DFT results

W adatom on a free-standing h-BN monolayer with a 21.8° 5-7 grain boundary with N-N bonds; r²SCAN+rVV10 (remark: this method missed its lab check); binding energy (at its deepest site, against the free atom, positive if bound) 3.06 eV; energy relative to bulk W (at its deepest site) 5.30 eV; energy relative to an adatom on the pristine sheet (at its deepest site) -2.72 eV
OSG network (SiCOH) of composition Si₃₂C₁₆O₄₈H₃₂ whose bridging units are 25% CH₂, reaction Si-C + H2O → Si-OH + H-C of one molecule with one Si-C bond, at one 1.87 Å bond picked as typical, with the attacked Si bonded to 2 O and 2 C, and the leaving C to 2 H and 2 Si at angles of 108°, 108° and 120° to the bond; PBE0-D3(BJ) on r²SCAN+rVV10 geometries (remark: barely checked against measurements; the glass is a bond-switching model; probably about 0.2 eV too low, to judge by coupled cluster on molecules); transition-state energy (relative to the free gas and the empty glass) 1.99 eV; activation barrier (from the molecule's lowest state beside the bond) 2.37 eV
substitutional Rh on the Ni site in amorphous Ni₅₀Zr₅₀, mean over sites; DFT-r2SCAN (remark: not checked against measurements; a learned potential made the glass; only 1 site gave a value; sites were chosen for an easy hop of the host's atom); binding energy to a neighbouring Ni vacancy (positive if they attract) -0.07 eV; barrier to hop into a neighbouring Ni vacancy 0.52 eV
gaseous Si(NiPr2)(OMe)3; PBE0-D3(BJ); Si-N distance (centre to ligand) 1.693 Å; Si-O distance (centre to ligand) 1.637 Å; intrinsic atomic orbital charge on the central Si 1.72 e; Bader charge on the central Si 3.24 e